Calculated properties

[MVS] TiHg (space group P4/mmm, no. 123): N(E) within ~0.2 eV of EF = 0.629 states/eV per atom, Fermi velocity averaged over the Fermi surface = 4.977 10⁵ m/s, electron spin polarization in an energy window around EF = 17.74 %, maximum local spin moment = 0.930 μ_B